Simulation summary

TaPd2 (Immm), averaged over orientations, single crystal with fully diffuse surfaces; r²SCAN + a Boltzmann size-effect model (remark: not checked against measurements; its bulk resistivity comes from a calculation that missed its lab check); ρ_film (5 nm, 295 K): 32.0 μΩ-cm; ρ_film (10 nm, 295 K): 25.4 μΩ-cm; ρ_film (20 nm, 295 K): 21.8 μΩ-cm; ρ_film (50 nm, 295 K): 19.7 μΩ-cm
Ru(0001) surface with a 1/4 ML p(2×2) oxygen adlayer in hcp hollow sites, surface O atom (bonded to 2 Ru, and to Si of the adsorbate; 0.5 Å above the adsorbate-free surface's top heavy atom) beside reacted Si2Cl6 (split into Cl4Si2 (on O and Ru) and 2 × Cl (on Ru)), coverage 0.99 per nm²; r²SCAN ΔSCF on r²SCAN+rVV10 geometries (remark: its lab check passed, but had no case like this; other products may be lower); O 1s core-level binding energy relative to EF (calibrated against one experimental peak): 530.54 eV
HfO2(-111) (monoclinic, hydroxylated, 2.3 terminal OH nm⁻² + 2.3 bridging OH nm⁻²), surface Hf atom (bonded to 6 O, and to Cl of the adsorbate; 1.5 Å below the adsorbate-free surface's top heavy atom) beside reacted HCl (split into Cl (on Hf) and H (on O)), coverage 0.76 per nm²; r²SCAN+rVV10 (remark: other products may be lower); min. Hf-O bond distance: 2.08 Å; largest bond length d(Hf–O): 2.25 Å; hafnium–chlorine bond distance to the adsorbate: 2.48 Å
PtCl2(CO) + NH3 → PtH(NH2)Cl2(CO) (gas phase, oxidative addition); PW6B95-D3(BJ)//ωB97X-D3(BJ) (remark: the same calculation in ωB97M-V missed its lab check on transition metals' reaction enthalpies); ΔrH(298 K): 32.3 kJ/mol
amorphous SiO2 with 4.1 OH per nm², PCl3 adsorbed, 1.45 nm² cell; transition-state theory on HSE06-D3(BJ)//r²SCAN+rVV10 (remark: not checked against measurements; one patch of a glass that a learned potential made; the slab has a lower form); Arrhenius activation energy Ea,des for desorption of the intact molecule, T = 250 °C: 0.64 eV; log10[k_des,mol (s⁻¹)] at 150 °C: 8.3; log10[k_des,mol (s⁻¹)] at 250 °C: 9.8; log10[k_des,mol (s⁻¹)] at 350 °C: 10.7; log10[k_des,mol (s⁻¹)] at 450 °C: 11.4
InGaZnO4 in a low-density amorphous state at 4.75 g/cm³, Ga atom (bonded to 4 O; 3.63 Å from the defect) at an O vacancy holding one H (charge +1; as H on metal; the missing O was bonded to 1 In, 1 Ga and 2 Zn; nearest metals Zn at 1.7 Å, Zn at 1.9 Å, Ga at 2.2 Å, In at 2.5 Å and Zn at 3.1 Å); LAK on r²SCAN geometries (remark: such values missed their lab check; a learned potential made the glass); ⁷¹Ga quadrupolar coupling constant C_Q: 15.2 MHz
the gas-phase dissociative electron attachment e⁻ + FeCl2(CO)4 → FeCl(CO)4⁻ + Cl; PBE0-D3(BJ)//ωB97X-D3(BJ) (remark: not checked against measurements; the double hybrid and the other functionals disagree); thermochemical reaction threshold ΔE(0 K): -0.08 eV
gaseous benzotriazole, C atom (bonded to H and 2 C; C-C 1.38 to 1.39 Å), isolated molecule; r²SCAN ΔSCF on r²SCAN+rVV10 geometries; C 1s binding energy (referenced to the vacuum level, calibrated to one measured line): 290.77 eV; C 1s chemical shift referenced to the carbon atom bonded to 4 H in the free CH4 molecule: -0.07 eV; C 1s BE shift, initial-state part (reference: C bonded to 4 H in gas-phase CH4): 1.39 eV; C 1s BE shift due to final-state effects, referenced to C with 4 bonded H neighbors in CH4 vapor: -1.46 eV
Σ93 (825)[11-2] symmetric tilt grain boundary in fcc Cu; LAK + Landauer transport (remark: the same calculation in r2SCAN missed its lab check); specific resistance: 0.130 fΩ m²; average probability of electron reflection: 13.0 %; Landauer conductance divided by cross-sectional area: 0.9985 ×10¹⁵ S/m²
HfO2/SiO2 on strained Si0.75Ge0.25(001) with the in-plane lattice constant of Si, added P atom (bonded to 1 O at 1.66 Å, 1 Si at 2.29 Å and 1 Ge at 2.33 Å; 0.5 Å into the Si0.75Ge0.25 from the Si0.75Ge0.25/SiO2 interface at the channel's upper face) at a Si dangling bond (backed by one Ge, one O and one Si) with P in place of the Si (charge 0; 0.5 Å into the Si0.75Ge0.25 from the Si0.75Ge0.25/SiO2 interface at the channel's upper face) in a stack; r²SCAN ΔSCF on HSE06 geometries (remark: atoms' shifts narrowly missed their lab check; one small model of the interface; the alloy is an ordered stand-in); P 2p3/2 core-level energy below the Si0.75Ge0.25 valence band maximum, with one-point calibration to experiment: 129.92 eV
TiSi (Pnma), B migration by the interstitial mechanism, at the highest saddle for diffusion along [010], B next to 2 Ti and 2 Si; r²SCAN (remark: rough, from a coarse k-mesh); defect relaxation volume: 10.2 Å3
CCHCHCCHCHC* + O* -> CCHCHCCHCC* + OH* on Rh (211); RPBE//rev-vdW-DF2; transition-state energy relative to the separately adsorbed reactants: 1.51 eV
P at a Si site of the [001] Σ5 (310) symmetric tilt grain boundary in C1 (CaF2-type) CoSi2, substituting for Si 3.0 Å from the boundary plane, one solute atom per 0.89 nm²; r²SCAN (remark: not checked against measurements); segregation energy relative to a substitutional site in bulk CoSi2 (negative = favorable segregation): -0.18 eV
gas-phase dissociative ionization e⁻ + In(vinyl) → In + C2H3⁺ + 2 e⁻; ωB97M-V//ωB97X-D3(BJ) (remark: not checked against measurements); thermochemical reaction threshold ΔE(0 K): 11.03 eV
ZrO2 (Pca21), O-site F, on the 4a site with 3 Zr + 1 O neighbours at a mean 2.23 Å, in the growth that favours it most, with chemical potentials relative to the elements of -4.95 eV for F and -5.37 eV for O; r²SCAN with HSE06 band edges + a polaron self-interaction correction (remark: not checked against measurements); defect formation energy at the valence band maximum (q = 0): 0.66 eV
aqueous cleavage of the Sb-O bond of Sb(OH)2-OSb(OH)2 (a cluster model of the native oxide of a III-V compound of Sb) by HF2⁻, 3 further explicit waters, etchant at 1 mol/L, associative path; ωB97M-V/C-PCM//B3LYP-D4 (remark: this method missed its lab check; no saddle was found, so a constrained structure stands in for it); Gibbs free energy of TS3 (Sb-O bond cleavage) relative to the separated reactants at 25 °C: 21.0 kJ/mol
bare Si(100), with buckled dimers (p(2×2)), O atom (bonded to C and Si, and to Si of the surface) of intact adsorbed SiMe3(OMe), coverage 0.85 per nm²; PBEsol ΔSCF on r²SCAN+rVV10 geometries (remark: not checked against measurements; at best metastable, as a reacted form is lower); core-level O 1s binding-energy shift (relative to O bonded to C and Si in gaseous SiMe3(OMe)): 1.17 eV
a-Ta2O5 (4.7 OH/nm²), (cyclopentadienyl)tris(dimethylamido)hafnium adsorbed, 1.27 nm² cell; r²SCAN+rVV10 (remark: not checked against measurements; one patch of a glass that a learned potential made; the slab has a lower form); E_ads of the molecule (negative = bound): -2.04 eV
amorphous indium gallium zinc oxide with an atomic ratio of In:Ga:Zn = 5:1:3, O atom (bonded to 3 In; 3.38 Å from the defect) at an O vacancy (charge 0; the missing O was bonded to 2 In, 1 Ga and 1 Zn; nearest metals In at 1.6 Å, In at 2.0 Å, Zn at 2.5 Å, Ga at 2.8 Å and Zn at 3.6 Å); HSE06 on r²SCAN geometries (remark: such values missed their lab check; a learned potential made the glass); ¹⁷O quadrupole coupling constant (C_Q): 6.18 MHz
bixbyite In2O3, vacancy–H defect pair (Va_In–H_i), charge -1, spin 1/2, on the In site with 6 O at a mean 2.19 Å, about C1 symmetry, nucleus: O with 4 In at 2.17 to 2.26 Å, 2.67 Å from the atom with the most spin; r²SCAN on HSE06 geometries (remark: this charge is never the stable one; in a test radical the isotropic part was over 25% off the all-electron value); isotropic part of the ¹⁷O hyperfine tensor: -15.5 MHz; anisotropic ¹⁷O hyperfine coupling constant b (A∥ = a + 2b): -15.4 MHz
layered hexagonal (held flat) Al0.67Sc0.33N with B on 16.7% of the cation sites, stress-free, one quasi-random Al24Sc16B8N48 cell; r²SCAN+rVV10; unit-cell volume per cation site: 21.67 Å3; c-to-a ratio: 1.403
gaseous SiH2Br2, 10 Pa in 100 Pa of N2; unimolecular rate theory on ωB97M-V//PBE0-D3(BJ) (remark: this method missed its lab check on main-group rates); log10 of the total unimolecular decomposition rate constant in s⁻¹ at 100 °C, one-step channels: -24.3; log10 of the total unimolecular decomposition rate constant in s⁻¹ at 200 °C, one-step channels: -16.3; log10 of the total unimolecular decomposition rate constant in s⁻¹ at 300 °C, one-step channels: -11.2; log10 of the total unimolecular decomposition rate constant in s⁻¹ at 400 °C, one-step channels: -7.7; temperature at which the total single-step unimolecular decomposition rate constant reaches 0.01 s⁻¹: 680 °C
gas-phase dissociative ionization e⁻ + HfH(NMe2)3 → Hf(NMe2)3⁺ + H + 2 e⁻; r²SCAN-D4//ωB97X-D3(BJ) (remark: not checked against measurements); thermochemical reaction threshold ΔE(0 K): 8.68 eV
reaction WO2S(g) + e⁻ → WOS⁺(g) + O⁻(g) + e⁻; CCSD(T)//ωB97X-D3(BJ) (remark: not checked against measurements); thermochemical reaction threshold ΔE(0 K): 13.25 eV